- Pr2CuBi4 (P-4m2): r2SCAN, with independent particles thin-film extinction coefficient (k) at λ = 193 nm 2.01, optical constant n of the film at a wavelength of 193 nm 1.31, thickness for OD 3 at 193 nm 55 nm
- As4Te3 (R-3m, rhombohedral): r2SCAN+rVV10, with independent particles thin-film extinction coefficient (k) at λ = 193 nm 1.64, optical constant n of the film at a wavelength of 193 nm 1.02
- hcp Co (P63/mmc): r2SCAN, with independent particles thin-film extinction coefficient (k) at λ = 193 nm 1.42, optical constant n of the film at a wavelength of 193 nm 1.11
- cubic quadruple perovskite PbMn7O12: r2SCAN, with independent particles thin-film extinction coefficient (k) at λ = 193 nm 1.26, optical constant n of the film at a wavelength of 193 nm 1.96
- CuInAl4S8 (F-43m, cubic): r2SCAN with the gap of HSE06, with independent particles thin-film extinction coefficient (k) at λ = 193 nm 1.24, optical constant n of the film at a wavelength of 193 nm 3.16
- C14 ReBe2: r2SCAN, with independent particles thin-film extinction coefficient (k) at λ = 193 nm 1.98, optical constant n of the film at a wavelength of 193 nm 1.57, thickness for OD 3 at 193 nm 55 nm
- YMgIn (P-62m): r2SCAN, with independent particles thin-film extinction coefficient (k) at λ = 193 nm 2.05, optical constant n of the film at a wavelength of 193 nm 0.80
- PrRhIn4 (Pmma): r2SCAN+rVV10, with independent particles thin-film extinction coefficient (k) at λ = 193 nm 2.16, optical constant n of the film at a wavelength of 193 nm 1.01
- Sc5SiTe4 (I4/m, tetragonal): r2SCAN+rVV10, with independent particles thin-film extinction coefficient (k) at λ = 193 nm 1.83, optical constant n of the film at a wavelength of 193 nm 1.85
- La2AuP2O (C2/m, monoclinic): r2SCAN+rVV10, with independent particles thin-film extinction coefficient (k) at λ = 193 nm 1.72, optical constant n of the film at a wavelength of 193 nm 1.80
- GdCoRu (Imma, orthorhombic): r2SCAN, with independent particles thin-film extinction coefficient (k) at λ = 193 nm 2.10, optical constant n of the film at a wavelength of 193 nm 1.21
- V8O (P4_2/mnm, tetragonal): r2SCAN+rVV10, with independent particles thin-film extinction coefficient (k) at λ = 193 nm 2.39, optical constant n of the film at a wavelength of 193 nm 0.83
- NdPd2O4 (I4_1/a, tetragonal): r2SCAN, with independent particles thin-film extinction coefficient (k) at λ = 193 nm 1.05, optical constant n of the film at a wavelength of 193 nm 1.98, thickness for OD 3 at 193 nm 101 nm
- NaC10NF14 (P-1, triclinic): r2SCAN with the gap of HSE06, with independent particles thin-film extinction coefficient (k) at λ = 193 nm 0.14, optical constant n of the film at a wavelength of 193 nm 1.22
- Ta (R-3m, rhombohedral): r2SCAN, with independent particles thin-film extinction coefficient (k) at λ = 193 nm 2.68, optical constant n of the film at a wavelength of 193 nm 2.18
- Tb5S7 (C2/m, monoclinic): r2SCAN+rVV10, with independent particles thin-film extinction coefficient (k) at λ = 193 nm 1.82, optical constant n of the film at a wavelength of 193 nm 2.31
- MnRu (Pm-3m): r2SCAN, with independent particles thin-film extinction coefficient (k) at λ = 193 nm 2.45, optical constant n of the film at a wavelength of 193 nm 0.88, thickness for OD 3 at 193 nm 46 nm
- Sc5MgZn6 (Immm, orthorhombic): r2SCAN, with independent particles thin-film extinction coefficient (k) at λ = 193 nm 2.25, optical constant n of the film at a wavelength of 193 nm 1.02, thickness for OD 3 at 193 nm 50 nm
- SrZn (Cmcm): r2SCAN, with independent particles thin-film extinction coefficient (k) at λ = 193 nm 1.22, optical constant n of the film at a wavelength of 193 nm 0.99, thickness for OD 3 at 193 nm 92 nm
- ZrPt2Cu (P4/mmm, tetragonal): r2SCAN, with independent particles thin-film extinction coefficient (k) at λ = 193 nm 2.20, optical constant n of the film at a wavelength of 193 nm 1.29, thickness for OD 3 at 193 nm 50 nm
- Sc4CoZn3 (P4/mmm, tetragonal): r2SCAN, with independent particles thin-film extinction coefficient (k) at λ = 193 nm 2.31, optical constant n of the film at a wavelength of 193 nm 1.42
- ordered W0.875Mo0.125 (R-3m, rhombohedral): r2SCAN, with independent particles thin-film extinction coefficient (k) at λ = 193 nm 3.63, optical constant n of the film at a wavelength of 193 nm 1.40, thickness for OD 3 at 193 nm 29 nm
- BaIrIn6 (P4/mmm): r2SCAN, with independent particles thin-film extinction coefficient (k) at λ = 193 nm 1.92, optical constant n of the film at a wavelength of 193 nm 0.87
- ZnInGeAs3 (Cm, monoclinic): r2SCAN, with independent particles thin-film extinction coefficient (k) at λ = 193 nm 2.43, optical constant n of the film at a wavelength of 193 nm 1.31
- Pt3Bi2Se2 (I2_13, cubic): r2SCAN, with independent particles thin-film extinction coefficient (k) at λ = 193 nm 1.89, optical constant n of the film at a wavelength of 193 nm 1.51, thickness for OD 3 at 193 nm 58 nm
- Sc2Zn16Ge (R3m): r2SCAN, with independent particles thin-film extinction coefficient (k) at λ = 193 nm 2.21, optical constant n of the film at a wavelength of 193 nm 0.40
- Fe6CoSi (R-3m): r2SCAN, with independent particles thin-film extinction coefficient (k) at λ = 193 nm 1.57, optical constant n of the film at a wavelength of 193 nm 1.58, thickness for OD 3 at 193 nm 69 nm
- MnIr2 (Cm, monoclinic): r2SCAN, with independent particles thin-film extinction coefficient (k) at λ = 193 nm 2.22, optical constant n of the film at a wavelength of 193 nm 1.19, thickness for OD 3 at 193 nm 50 nm
- ZnPbBiSb (R3m): r2SCAN+rVV10, with independent particles thin-film extinction coefficient (k) at λ = 193 nm 1.94, optical constant n of the film at a wavelength of 193 nm 0.78
- MgZr2 (R-3m, rhombohedral): r2SCAN, with independent particles thin-film extinction coefficient (k) at λ = 193 nm 1.89, optical constant n of the film at a wavelength of 193 nm 0.99
- K2Cd3GeAs4 (Cm, monoclinic): r2SCAN, with independent particles thin-film extinction coefficient (k) at λ = 193 nm 2.16, optical constant n of the film at a wavelength of 193 nm 1.13, thickness for OD 3 at 193 nm 52 nm
- Ba8Pt3P (R-3m): r2SCAN+rVV10, with independent particles thin-film extinction coefficient (k) at λ = 193 nm 1.07, optical constant n of the film at a wavelength of 193 nm 1.00, thickness for OD 3 at 193 nm 104 nm